Calculated properties

Within B3LYP-D4/C-PCM with no outer waters, [InF<sub>5</sub>(H<sub>2</sub>O)]²⁻ dissolved in water (singlet octahedral complex) is found to have a highest harmonic wavenumber of 3820 cm-1.
Within B3LYP-D4/C-PCM with no outer waters, [Cr(C<sub>3</sub>H<sub>2</sub>O<sub>4</sub>)(H<sub>2</sub>O)<sub>4</sub>]⁺ in aqueous solution (octahedral, quartet, ligand bound by 2 carboxyl O; ligand, in any protonation state: malonate) is found to have a highest harmonic wavenumber of 3799 cm-1.
Within B3LYP-D4/C-PCM with no outer waters, [Ga(SO<sub>3</sub>)(H<sub>2</sub>O)<sub>5</sub>]⁺ in aqueous solution (octahedral, singlet, ligand bound by 1 O; ligand, in any protonation state: sulfite) is found to have a highest harmonic wavenumber of 3796 cm-1.
Within B3LYP-D4/C-PCM with no outer waters, [Ru(C<sub>6</sub>H<sub>4</sub>O<sub>2</sub>)(H<sub>2</sub>O)<sub>4</sub>]⁺ in aqueous solution (octahedral, doublet, ligand bound by 2 phenolic O; ligand, in any protonation state: catecholate) is found to have a highest harmonic wavenumber of 3803 cm-1.
aqueous [CdCl4]²⁻ (tetrahedral, singlet) was studied in B3LYP-D4/C-PCM with no outer waters, where its highest harmonic wavenumber equals 234 cm-1.
Within B3LYP-D4/C-PCM with no outer waters, [NbOCl<sub>2</sub>(OH)(H<sub>2</sub>O)<sub>2</sub>] dissolved in water (singlet with a distorted octahedral ligand arrangement) is found to have a highest harmonic wavenumber of 3827 cm-1.
[VOCl<sub>2</sub>(OH)(H<sub>2</sub>O)<sub>2</sub>] dissolved in water (singlet with a distorted octahedral ligand arrangement) was studied in B3LYP-D4/C-PCM with no outer waters, where its highest harmonic wavenumber equals 3830 cm-1.
[TaO(C<sub>4</sub>H<sub>5</sub>O<sub>4</sub>)(OH)<sub>2</sub>(H<sub>2</sub>O)<sub>2</sub>] dissolved in water (distorted octahedral, singlet, ligand bound by 1 carboxyl O, protonated at carboxyl O; ligand, in any protonation state: succinate) was studied in B3LYP-D4/C-PCM with no outer waters, where its highest harmonic wavenumber equals 3803 cm-1.
Within B3LYP-D4/C-PCM with no outer waters, aqueous [Mn(NH3)6]²⁺ (octahedral, sextet) is found to have a highest harmonic wavenumber of 3568 cm-1.
Within B3LYP-D4/C-PCM with no outer waters, [Co(C<sub>5</sub>H<sub>10</sub>NO<sub>2</sub>S)(H<sub>2</sub>O)<sub>3</sub>]⁺ in aqueous solution (octahedral, quartet, ligand bound by 1 amine N, 1 carboxyl O and 1 thioether S; ligand, in any protonation state: L-methioninate) is found to have a highest harmonic wavenumber of 3833 cm-1.
[SnF<sub>4</sub>]²⁻ dissolved in water (singlet, see-saw structure) was studied in B3LYP-D4/C-PCM with no outer waters, where its highest harmonic wavenumber equals 394 cm-1.
Within B3LYP-D4/C-PCM with no outer waters, [Co(C<sub>3</sub>H<sub>4</sub>N<sub>2</sub>)<sub>2</sub>(H<sub>2</sub>O)<sub>4</sub>]2+ (solvent: water) (octahedral, quartet, ligand bound by 2 ring N, protonated at ring N ×2; ligand, in any protonation state: pyrazole) is found to have a highest harmonic wavenumber of 3830 cm-1.